According to ωB97X-D3(BJ), gaseous IrF6⁺ (triplet, cation of: iridium hexafluoride) has a shortest center-to-ligand Ir-F distance of 1.788 Å, a center-to-ligand d_max(Ir–F) of 1.813 Å, a smallest F–Ir–F valence angle of 90 deg and a largest ∠F–Ir–F of 180 deg.